DFT results

## atomic O adsorbed on Mo(321) precovered with 10.8 O per nm², 1.67 nm² cell
rev-vdW-DF2 results
remark: this method missed its lab check on clean surfaces; the clean surface's cell may differ in width
change in adsorption energy from the clean surface (positive if weaker): 0.63 eV

## W(110)/wz-Al0.67Sc0.33N(0001)/W(110) heterostructure under short-circuit conditions, 8 cation planes thick, ordered alloy with zigzag chains of the rarer cation, bcc W strained to fit the film, abrupt single-domain model, with 1/3 N removed for each outermost cation at its top interface, polarized toward the top interface
r2SCAN+rVV10 results
remark: not checked against measurements
out-of-plane zero-field polarization of the structure in the film's middle (counted from the layered hexagonal structure): 107.8 μC/cm²
electric displacement field in the film's middle: 108.3 μC/cm²
out-of-plane strain in the film's middle (relative to the bulk at the same in-plane lattice): 0.2 %
mean out-of-plane polar cation-anion offset in the bulk: 0.50 Å

## OH-terminated m-ZrO2(-111) (4.5 bridging OH nm⁻²), C atom (in C7H10NZr; bonded to 3 H and N) of the adsorbed product of the step O-Zr(C5H5)(NMe2)2* → O-Zr(C5H5)(NMeCH2)* + HNMe2 (earlier: ZrCp(NMe2)3 binds at O-H and loses NMe2 as HNMe2), at a coverage of 0.75/nm²
r2SCAN+rVV10 results
remark: the product may have lower forms
shortest bond length C-H: 1.09 Å
longest bond length C-H: 1.10 Å
bond length C-N: 1.46 Å
height above the adsorbate-free surface's top heavy atom: 1.9 Å

## interstitial H near the interface of SiO2 on relaxed Si0.25Ge0.75(001), host a-SiO2, depth from interface 2: 1.5 Å, bonded neighbors: 1 O at q = +1, 1 Si at q = -1
hybrid DFT (HSE06) results
remark: one site in one model; the H stays a proton, with its electrons on the stack's own atoms
net spin moment (charge state 0): 1 μB
length of the H atom's shortest bond, to O (charge state 0): 0.968 Å
intrinsic atomic orbital (IAO) charge of the H atom (charge state 0): 0.40 e
largest Hirshfeld spin of one atom, on Si (charge state 0): 0.50 μB

## YAG (YAG), Fe_Al, Wyckoff 24d, CN = 4 (O), d_avg = 1.77 Å
hybrid DFT (HSE06) results
remark: this method missed its lab check on levels
zero phonon line (hole capture at charge -1): 4.18 eV
relaxation energy (hole capture at charge -1): 1.17 eV
mean phonon energy (hole capture at charge -1): 77 meV
lower bound on the Huang Rhys factor (hole capture at charge -1): 15.3
classical barrier to nonradiative capture (hole capture at charge -1): 1.93 eV
emission peak if radiative (hole capture at charge -1): 3.01 eV

## protonolysis reaction SiClF(CH3)2(g) + HF(g) → SiClF2CH3(g) + CH4(g)
r2SCAN-D4//ωB97X-D3(BJ) results
remark: the same calculation in ωB97M-V missed its lab check on activation energies
activation enthalpy at 298 K (from separated reactants, singlet path): 120.5 kJ/mol

## Cd-substituted GaAlAs2 (P-4m2, 6.25% of Al atoms replaced, dopant density 6.8×10²⁰ cm⁻³), chemically ordered alloy, periodic neutral impurities, r2SCAN lattice of the undoped host, spin-orbit coupling neglected
DFT (r2SCAN) results
remark: not checked against measurements
number of free holes per dopant: 1

## Si–O bond scission of Si(CH3)2–O by aqueous H3PO4 in cyclic Si(CH3)2O(SiH2O) (cluster model for a low-dielectric-constant organosilicate), 3 extra explicit H2O, [etchant] = 1 M, associative pathway
r2SCAN-D4/SMD//B3LYP-D4 results
remark: this method missed its lab check; in ωB97M-V/SMD it lies below a neighboring minimum, so is no barrier from that side
Gibbs energy of the second transition state relative to the separated reactants (2 H transfers, 25 °C): 34.2 kJ/mol